compound  symmetry  case  functional  remark  largest local magnetic moment (spin contribution) [μB]
CuZrF6  C2/m  -  PBEsol+U  -  0.828
Ag2InBSe4  I-4, No. 82  Bi_Se center, site fraction 1/16  AK13  doubtful: differences from other cells or methods may come from unequal k-meshes, smearings or other settings  0.391